DFT results

Ga<sub>6</sub>N<sub>2</sub>P<sub>3</sub>As (P3m1) by MACE-MPA-0 (machine-learned potential) -> formation energy from the elements -0.2 eV atom⁻¹
HfNbCGe (P-3m1) by TM -> density of states within about 0.2 eV of the Fermi energy 0.375 states/eV per atom
AgIn<sub>5</sub> (I4/mcm), at 3 GPa by r²SCAN+D3(BJ) (remark: doubtful) -> density of states within about 0.4 eV of the Fermi energy 0.321 states/eV per atom
NbW<sub>6</sub>Al (R-3m) by hybrid DFT (HSE06) -> bulk modulus K 280 GPa
ScTiNb<sub>2</sub>Si<sub>2</sub> (Ima2) by SevenNet-0 (machine-learned potential) (remark: doubtful: it relaxed to a cell whose proportions differ from the given one's by over 8%) -> lowest zone-centre optic mode frequency (negative when imaginary) 66.10 cm⁻¹
MnCoZrSi2 (I-4m2) by DFT (r2SCAN) (remark: doubtful; without LO-TO splitting) -> highest-frequency Γ mode without LO–TO splitting 491 cm⁻¹
Ta<sub>4</sub>Co<sub>7</sub>Ag (R-3m), -3% uniaxial strain along [1-100], other dimensions held by DFT (r2SCAN) -> density of states within about 0.4 eV of the Fermi energy 1.030 states/eV per atom, DOS spin polarization near E<sub>F</sub> -1.33 %, maximum atom-resolved spin moment 1.609 μ_B, strain energy 12.92 meV atom⁻¹, applied uniaxial stress (σ > 0 for tension) -11.13 GPa
Al<sub>2</sub>B<sub>5</sub>N<sub>4</sub>Sb<sub>3</sub> (R3m) by rev-vdW-DF2 -> average volume per atom 13 Å³/atom